Simulation summary

At the PBE0-D3(BJ)//ωB97X-D3(BJ) level, the removal of one hydrogen atom from an isolated CH2SiH3 molecule to leave SiH3CH (parent molecule: silylmethyl radical) (remark: not checked against measurements) shows a dissociation energy at 0 K of 4.32 eV.